First-principles data

Q: What does r2SCAN meta-GGA give for the V_Al–He complex in IrAl (No. 221) (remark: not checked against measurements; the real crystal is probably full of vacancies, unlike this ideal one)?
A: The log10 of the vacancies per host atom needed to trap half of the He (100 °C) is -57.6, the log10 of the vacancies per host atom needed to trap half of the He (400 °C) is -31.8 and the log10 of the vacancies per host atom needed to trap half of the He (800 °C) is -19.8.

Task: estimate the r2SCAN meta-GGA result for He trapped at a vacancy of C in TiC (Fm-3m) (remark: not checked against measurements).
Answer: log10 of the vacancies per host atom needed to trap half of the He (100 °C) -39.9, log10 of the vacancies per host atom needed to trap half of the He (400 °C) -21.8 and log10 of the vacancies per host atom needed to trap half of the He (800 °C) -13.4

Task: estimate the RPBE on rescaled r²SCAN geometries result for the V_Al–He complex in Ni2Al3 (No. 164) (lowest in energy of the symmetry-distinct Al sites) (remark: not checked against measurements; a lower form may have been missed; includes the vacancy's move to another kind of site).
Answer: log10 of the vacancies per host atom needed to trap half of the He (100 °C) -2.5, log10 of the vacancies per host atom needed to trap half of the He (400 °C) -2.1 and log10 of the vacancies per host atom needed to trap half of the He (800 °C) -1.9

Task: estimate the PBEsol on rescaled r²SCAN geometries result for the V_Al–He complex in NbAl3 (No. 139) (lowest in energy of the symmetry-distinct Al sites) (remark: not checked against measurements).
Answer: log10 of the vacancies per host atom needed to trap half of the He (100 °C) -30.6, log10 of the vacancies per host atom needed to trap half of the He (400 °C) -17.3 and log10 of the vacancies per host atom needed to trap half of the He (800 °C) -11.2